optB88-vdW//rev-vdW-DF2 predicts that the reaction Co(tmeda)Cl2* → Co(CH3N(CH2)CH2CH2N(CH3)CH3)Cl2* + H* on Si-terminated CoSi2(111) precovered with 2.7 N(CH3)2 per nm² (1.49 nm² cell, tmeda: tetramethylethylenediamine) (remark: the same calculation in rev-vdW-DF2 missed its lab check on clean surfaces' barriers; a bond is so stretched that an adsorbate may be little more than its pieces; includes a transfer of charge that depends on the cell, and is probably overstated; further bonds break past the saddle) has a barrier height from the adsorbed reactant to the transition state of 2.06 eV.

harmonic transition-state theory on optB88-vdW//rev-vdW-DF2 predicts that the reaction Al(Me-amd)Cl* → Al(Me-amd)* + Cl* on Al-terminated Ni2Al3(10-11) (Me-amd: N,N'-dimethylacetamidinate) (remark: the same calculation in rev-vdW-DF2 missed its lab check on barriers) has a log10 kf(200 °C) in s⁻¹ of 4.1, a log10 kf(300 °C) in s⁻¹ of 5.6, a log10 kf(400 °C) in s⁻¹ of 6.7 and a base-10 logarithm of the per-site reverse rate constant in s⁻¹ at 300 °C and unit coverages of 7.9.

r2SCAN+rVV10 gives the reaction InI2* + F* + SiI4(g) → InI3* + SiFI3(g) at a top In atom (originally bonded to 3 O and 3 F) on fluorinated bixbyite In2O3(111), with 3.4 F per nm² (1.78 nm² cell) (remark: not checked against measurements; a state may be metastable) a ΔE_uptake of the ligand of -0.89 eV.

DFT-LDA gives rutile-structured TiO2 with Ti-site co-substitution of 2 La and 1 W per 16-f.u. supercell (space group P1, lowest-energy configuration sampled, fully relaxed at zero pressure, a ≤ b in the parent rutile frame) (remark: not checked against measurements; the rutile cell is partly reconstructed; the rutile cell can't hold a distortion that may lower it; the cell is polar, so this may be a frozen ferroelectric's response; undoped rutile TiO2 comes out much too soft; includes local shifts around the defects) an ionic polarization calculated from formal charges of 35.5 μC cm⁻².